crystal & space group & case & method & remark & result \\
\hline
hydroxylated m-ZrO2(-111) with 4.5 bridging OH/nm² & - & reaction O-H* + Hf(NMe2)4 → O-Hf(NMe2)3* + HNMe2 (Hf(NMe2)4 = tetrakis(dimethylamido)hafnium) at a full inhibitor layer of butylphosphonic acid (bound by BuPO3H2 + OH* → PC4H10O3* + H2O; 4.5 per nm²), slab cell with a surface area of 1.33 nm² & rev-vdW-DF2//r2SCAN+rVV10 & not checked against measurements; from a constrained structure, not a true saddle; the reference layer relaxed to a lower form & apparent activation energy relative to the separated reactants 10.79 eV; surface reaction barrier starting from the adsorbed state 11.42 eV; inhibitor-induced shift in transition-state energy (inhibited minus uninhibited surface, each at its best site) 12.67 eV \\
gas-phase ligand exchange Pt(MeCp)(CH3)3 + AlI3 → Pt(MeCp)(CH3)2I + Al(CH3)I2 & - & - & ωB97X-D3(BJ) & - & reaction entropy ΔSr (298 K, 1 bar) 11.1 J/(mol K); ΔZPE_rxn -1.6 kJ/mol \\
wurtzite aluminum nitride & P6_3mc & Sc_{Al}, most stable geometry for each charge state & HSE & not checked against measurements & lowest eigenvalue of the elastic dipole tensor in charge state 0 (positive for lattice expansion) 6.5 eV; middle principal value of the elastic dipole tensor Pij at q = 0 (positive = expands the crystal) 10.9 eV; P1 in the 0 charge state (elastic dipole principal values ordered P1 ≥ P2 ≥ P3, positive for dilatation of the crystal) 10.9 eV \\
amorphous Si3N4 surface with 4.3 F/nm² and 4.3 NH/nm² & - & etch step (*N)SiF3 + HF(g) → *NH + SiF4(g) (HF breaking the last Si-N back bond; once the site has reacted with 2 HF), scission of the 1.67 Å bond at the Si with starting bonds Si-F 1.57, 1.58, 1.58 Å and Si-N 1.67 Å, in-plane cell area 1.16 nm² & HSE06-D3(BJ)//r2SCAN+rVV10 & its edge-sharing tetrahedra may be unusually reactive; one patch of a glass that a learned potential made; one site of one small amorphous model; the surface is metastable, as it has a lower form & computed band gap Eg of the thin slab after reaction (surface states included, any gas-phase product removed) 5.07 eV; highest occupied eigenvalue of the reacted slab, referenced to the vacuum level, with no gas-phase products present -6.40 eV; position of the slab's lowest empty electronic level after the step and loss of any gaseous product (vacuum level set to zero) -1.34 eV \\
4-methylamino-3-penten-2-one adsorbed on hydroxylated α-Al2O3(0001), with 15.3 bridging OH per nm² & - & coverage 0.73 × 10¹⁴ cm⁻², molecular state & rev-vdW-DF2//r2SCAN+rVV10 & not checked against measurements & adsorbate binding energy Eb (more negative = stronger binding) -0.89 eV \\
reaction Al(MeCp)I2* → Al(MeCp)I* + I* on Al/Sc-terminated Al3Sc(111) & - & - & optB88-vdW//rev-vdW-DF2 & the same calculation in rev-vdW-DF2 missed its lab check & activation energy from the adsorbed reactant 0.10 eV; apparent activation barrier, referenced to the gas-phase reactant -2.48 eV \\
amorphous multicomponent oxide with In, Ga and Zn cations in a mole ratio of 1:3:2 & - & O atom (bonded to 2 In and 1 Ga at 1.85 to 2.09 Å), sample 4, generated by quenching, no defect introduced & HSE06 on r2SCAN geometries & such values missed their lab check; a learned potential made the glass & ¹⁷O NMR quadrupolar coupling parameter C_Q 4.59 MHz \\
Pb-doped anatase TiO2 with 1 Pb substituting for Ti and 1 oxygen vacancy per 12 formula units & - & energetically preferred among sampled configurations, mechanically free, P1 structure, axes a ≤ b of the anatase parent cell & LDA & not checked against measurements; the anatase cell is partly reconstructed; includes local shifts around the defects & site-averaged Ti polar displacement δa 0.051 Å; site-averaged Ti polar displacement δb 0.002 Å; average c-axis polar displacement of titanium atoms 0.044 Å; ionic contribution to the polarization based on formal charges 12.5 μC/cm2 \\
otherwise clean Si(001)-2×1 under +1.5% in-plane strain & - & reaction BH2* → BH* + H* (decomposition of an adsorbed fragment; the group's H moves to a surface Si atom that is three or more bonds from its site, and its B atom bonds to a surface Si atom that is two bonds from its site) at the two atoms of one dimer (Si-BH2 and Si-H), lateral cell area of 2.44 nm² & transition-state theory on HSE06-D3(BJ)//r2SCAN+rVV10 & r2SCAN+rVV10 missed its lab check on barriers; a bare dimer is flat rather than buckled in some state; a spin crossing wasn't calculated; on this stretched face a flat dimer may be lower; other bonds change too; the surface rearranged as it relaxed & log₁₀ of the first-order rate constant for barrier crossing at 400 °C, in s⁻¹ -0.6; log₁₀ of the first-order rate constant for barrier crossing at 600 °C, in s⁻¹ 2.6; log₁₀ of the first-order rate constant for barrier crossing at 800 °C, in s⁻¹ 4.7; log₁₀ of the first-order rate constant for barrier crossing at 1000 °C, in s⁻¹ 6.1 \\
gas-phase protolysis Ir(MeCp)(chd) + N2H4 → Ir(NH2NH)(chd) + MeCpH & - & MeCpH: 1-methylcyclopentadiene, chd: 1,3-cyclohexadiene & PBE0-D3(BJ)//ωB97X-D3(BJ) & the same calculation in ωB97M-V missed its lab check on transition metals' reaction enthalpies & 298 K reaction enthalpy 155.5 kJ/mol \\
amorphous Si4O5N2 & - & one Ar atom, at one cell's lowest site, centred 3.15 Å from the nearest atom of the undisturbed glass, closest contact Ar to O 3.17 Å & rev-vdW-DF2 on r2SCAN+rVV10 geometries & not checked against measurements; a learned potential made the glass & energy of solution from the gas phase (negative if energetically favourable) -0.23 eV \\
amorphous multicomponent oxide with In, Ga and Zn cations in a mole ratio of 1:1:2 & - & O atom (neighbours Ga at 1.82 Å (which has 4 O), Zn at 1.89 Å (3 O), In at 2.11 Å (6 O)), defect-free, melt-quenched sample 4, broadened by 1 eV, energy scale aligned to the experimental peak of ZnO & r2SCAN with a full core hole & not checked against measurements; a learned potential made the glass & O K-edge σ_abs at peak 1 of 3 0.86 Mb; O K-edge absorption cross section at the 2nd of 3 peaks 0.71 Mb; photoabsorption cross-section σ at the 3rd of 3 O K-edge peaks 0.81 Mb \\
layered hexagonal (held flat) GaN with Lu on 8.33% of the cation sites & - & clamped to the wurtzite phase's (0001) plane at -3% biaxial strain, one quasi-random Ga44Lu4N48 cell & HSE06 on r2SCAN+rVV10 geometries & not checked against measurements & ΔEv (Ev minus that of the wurtzite film, anion-referenced) 0.11 eV; anion-aligned CBM shift from the wurtzite film -0.68 eV \\
Ti located at the Σ7 (0001) twist grain boundary of hcp Ru & - & 1 solute atom per 1.33 nm² & r²SCAN & this method missed its lab check & ΔE_seg for the most stable segregation site, bulk Ru substitutional reference (negative = attractive) -0.38 eV \\
metal-insulator-metal stack of monoclinic (010) HfO2 with (001) TiN electrodes and an additional oxygen dose of 3.7 × 10¹⁴ atoms/cm² & - & Ti atom (bonded to 1 H at 1.92 Å and 5 N at 1.99 to 2.16 Å; bonded to the added H; 2.1 Å into the electrode from the electrode's outer plane) at interstitial H (2.7 Å into the electrode from the electrode's outer plane) in a stack & PBEsol ΔSCF on r2SCAN geometries & atoms' shifts narrowly missed their lab check; one small model of the interface & Ti 2p3/2 core-level binding energy referenced to EF and calibrated against one experimental peak 455.31 eV; EB(Ti 2p) − mean EB(Ti 2p, defect-free electrode interior) -0.12 eV; Ti 2p core-level shift in the initial-state approximation, relative to the average for atoms inside the electrode in the absence of the defect -0.11 eV; final-state contribution to the Ti 2p core-level shift relative to the mean line inside the electrode without the defect -0.01 eV \\
SiCH3(a) → CH3(a) + Si(a) on the Mo(110) surface with a preadsorbed carbon density of 12.5 atoms/nm² & - & lateral cell area: 1.12 nm² & harmonic transition-state theory on r2SCAN+rVV10//rev-vdW-DF2 & the same calculation in rev-vdW-DF2 missed its lab check on clean surfaces' barriers; the surface itself rearranges; the layer rearranges into a lower form than its reference; the layer has a lower arrangement that the search missed; the barrier may be too high, as the path starts above the reactants' lowest state; counts from the reactant's rearranged layer; the top may be too high, as its layer is in a higher form than the reactant's; may include a further rebuilding of the surface; the barrier may be too low, as DFT didn't follow the whole path & decadic logarithm of the forward rate coefficient in s⁻¹ at 200 °C -6.8; decadic logarithm of the forward rate coefficient in s⁻¹ at 300 °C -3.5; decadic logarithm of the forward rate coefficient in s⁻¹ at 400 °C -1.1 \\
single gas-phase pair of neutral Rb and In atoms & - & projectile: Rb, target: In at rest, energy: lab frame, scattering: classical, potential: repulsive part, state: lowest found & scalar-relativistic r2SCAN & not checked against measurements & nuclear stopping cross-section Sn(E) at E = 174 eV 443 eV Å²; nuclear stopping cross-section Sn(E) at E = 523 eV 819 eV Å²; nuclear stopping cross-section Sn(E) at E = 1744 eV 1530 eV Å²; nuclear stopping cross-section Sn(E) at E = 5233 eV 2400 eV Å² \\
4H-silicon carbide & P6_3mc & Au_{C}, 4H, hex. C site, net charge +3, 1E+20 defects/cc, excl. free-carrier scattering, orientation avg. & HSE06 (partly with r2SCAN force constants) + T-matrix and Boltzmann transport & the same calculation in r2SCAN missed its lab check on dopants that give free carriers; the defect's scattering is probably a little low; from a small supercell, whose images affect the defect strongly & reduction in lattice thermal conductivity at 300 K 72 %; defect-induced thermal resistivity at 300 K 5.4 m K/kW \\
single gas-phase pair of neutral Co and Pb atoms & - & pair energy minus the sum of the isolated-atom energies, lowest state found & scalar-relativistic MP2 & not checked against measurements; lacks spin-orbit coupling, which matters here; less sure, as one determinant describes the pair poorly; far from CCSD(T), as second order isn't enough & E_int at R = 1.8 Å 0.528 eV \\
SrNiSi3 & I4mm & r2SCAN structure & r2SCAN + Boltzmann transport with a constant mean free path & this method missed its lab check; the bands' parts of the mean Hall coefficient nearly cancel, so unequal scattering could change even its sign & apparent charge-carrier density from the modulus of the mean Hall constant at 295 K 5.56 ×10²² cm⁻³; μ_Hall/ℓ (T = 295 K, MFP ℓ in nm) 0.734 cm²/(V s) \\
bare RuAl(110) & - & surface Ru atom (bonded to 6 Al and 4 Ru, and to S of the adsorbate; 0.1 Å above the adsorbate-free surface's top heavy atom; one of 2 alike) beside intact adsorbed SO2, coverage 1.00 per nm² & RPBE ΔSCF on r2SCAN+rVV10 geometries & its lab check passed, but had no case like this; its calibration, in a metal, may not carry over & Ru 3d5/2 core-level binding energy relative to EF (calibrated against one experimental peak) 278.88 eV \\
Cl substitutional at the Se site of freestanding single-layer 1T-ZrSe2 & - & - & r2SCAN+rVV10 & - & lowest-energy charge state for a mid-gap Fermi level 1 e \\
amorphous multicomponent oxide with In, Ga and Zn cations in a mole ratio of 2:2:1 & - & O atom (bonded to 3 In and 1 Ga; 3.77 Å from the defect) at interstitial H (charge +1; as a hydroxyl; nearest metals Ga at 2.4 Å, Ga at 2.4 Å, In at 2.9 Å, In at 3.1 Å and Ga at 3.1 Å) & LAK on r2SCAN geometries & such values missed their lab check; a learned potential made the glass; the sign means little, as η is near 1 & ¹⁷O NMR quadrupolar coupling parameter C_Q -2.87 MHz \\
clean Pt(111) surface & - & reaction MoO2Cl2 → MoO2Cl* + Cl* at a full inhibitor layer of ethanol (bound by EtOH → C2H5O* + ½ H2; 4.2 per nm²), less one molecule per cell,, slab cell with a surface area of 1.67 nm² & rev-vdW-DF2//r2SCAN+rVV10 & not checked against measurements; a lower path may exist; from a constrained structure, not a true saddle; the top may be a constrained point on the way into the layer & apparent activation energy relative to the separated reactants 0.05 eV; inhibitor-induced shift in transition-state energy (inhibited minus uninhibited surface, each at its best site) 1.14 eV \\
pseudomorphic Rh overlayer on Al(111) & - & - & RPBE & the same calculation in r2SCAN+rVV10 missed its lab check on wetting & energy per atom to add ML 1, referenced to strain-free bulk metal (negative if wetting) -0.60 eV; per-atom energy of added monolayer 2 with the unstrained bulk metal as zero 0.54 eV; per-atom energy of added monolayer 3 with the unstrained bulk metal as zero 0.05 eV; areal energy cost of depositing the first monolayer from the bulk metal (negative if favorable) -1.34 J m⁻²; Eb(1 ML) = (E_slab + N E_atom − EML/slab)/N 5.59 eV; energy cost per atom of placing the first monolayer in the second layer, with the substrate's top layer above it -0.79 eV \\
single gas-phase pair of neutral Y and Te atoms & - & lowest-energy electronic solution found, head-on encounter, energy as ECM & scalar-relativistic ωB97M-V & not checked against measurements & closest-approach distance at 1 eV 2.064 Å; closest-approach distance at 3 eV 1.988 Å; closest-approach distance at 10 eV 1.816 Å; closest-approach distance at 30 eV 1.569 Å; closest-approach distance at 100 eV 1.244 Å; closest-approach distance at 300 eV 0.958 Å \\
bixbyite indium sesquioxide & Ia-3 & F_{i}, charge -1, atom: In with 6 O at 2.15 to 2.32 Å and 1 F at 2.23 Å, 2.2 Å from the defect & HSE06 ΔSCF on r2SCAN geometries & such values missed their lab check, which had only other elements & In 3d binding energy shift with respect to the corresponding site in the pristine bulk -0.35 eV; In 3d BE shift referenced to the mean over In sites in the pristine host -0.34 eV \\
bare TiN(100) slab & - & reaction Mo(MeCp)(CO)2(NO) → O* + C8H7MoNO2* (Mo(MeCp)(CO)2(NO) = dicarbonyl(methylcyclopentadienyl)(nitrosyl)molybdenum), supercell area 1.16 nm², p_gas = 10 Pa & transition-state theory on r2SCAN+rVV10 & this method missed its lab check on sticking probabilities & log10 of net reaction events per site per second at 150 °C, disregarding competing reactions 4.2; log10 of net reaction events per site per second at 250 °C, disregarding competing reactions 4.2; log10 of net reaction events per site per second at 350 °C, disregarding competing reactions 4.1; log10 of net reaction events per site per second at 450 °C, disregarding competing reactions 4.1 \\
dissociative ionization of gas-phase SiFCl by electron impact to give SiF⁺ + Cl + 2e⁻ & - & - & PBE0-D3(BJ)//ωB97X-D3(BJ) & not checked against measurements & thermochemical reaction threshold ΔE(0 K) 12.12 eV \\
amorphous InGaZnO4 (cooled at 3 K/ps) & - & Ga atom (neighbours O at 1.92, 1.97, 2.00, 2.02 and 2.06 Å; H at 1.72 Å; nearest metal Ga at 2.96 Å; 1.72 Å from the defect) at interstitial H (charge -1; as H on metal; nearest metals Ga at 1.7 Å, Zn at 1.8 Å, Ga at 2.5 Å, In at 2.9 Å and In at 3.2 Å) & HSE06 ΔSCF on r2SCAN geometries & not checked against measurements; a learned potential made the glass; usually not the lowest form at this charge; without the cell's charged background, about 0.2 eV higher per unit of positive charge & Ga 2p core-level binding energy shift relative to the Ga average in the defect-free film -0.44 eV \\
magnesia & Fm-3m & B_{Mg}, charge -1, atom: B with 1 O at 1.36 Å, part of the defect & PBEsol ΔSCF on r2SCAN geometries & such values missed their lab check, which had only other elements & B 1s binding energy minus that of boron substituting for magnesium in charge state +1 -3.58 eV \\
(-111) surface of β-ZrF4 & - & top Zr atom (originally bonded to 6 F) carrying 2 Cl (the surface has 2 F fewer), A = 1.80 nm² per surface cell & r2SCAN+rVV10 & - & Bader charge of the Zr atom 2.73 e; total Bader charge of the ligands -1.19 e; displacement of the Zr atom toward the vacuum 0.11 Å; minimum Zr-surface bond length 2.06 Å; number of bonds still linking the Zr atom to the surface 4 \\